| Formula | Space group | Functional | Remark | Heat of formation [eV per atom] |
|---|---|---|---|---|
| SrCaPdGa | #38 | HSE06 | doubtful: it includes the strain energy of another functional's geometry | -0.6 |
| ZnHfN2 | #122 | HSE06 | - | -1.0 |
| W6Si3C2N | #3 | LAK | doubtful: it includes the strain energy of another functional's geometry | 0.2 |
| Ta2W3Mo2 | #166 | r2SCAN+SOC | - | -0.1 |
| BaN3Br | P21/m | r2SCAN | - | -1.0 |
| LaIrSbO | #129 | r2SCAN+D3(BJ)-ATM | - | -1.9 |
| Ta2WMo2 | #42 | PET-MAD-S 1.6 (machine-learned potential) | - | -0.1 |
| Hg2ZnSTe2 | I-4m2 | PET-OMAD-S+D3(BJ) (machine-learned potential) | - | -0.2 |
| MgZn2Se2Te | Imm2 | HSE06 | - | -0.9 |
| Ni7Ge2Si | #139 | N12 | doubtful: it includes the strain energy of another functional's geometry | -0.4 |
| Zr6SiSb2 | #189 | HSE06 | doubtful: it includes the strain energy of another functional's geometry | -0.9 |
| La2AsSe | P4/mmm | LDA | doubtful: it includes the strain energy of another functional's geometry | -1.8 |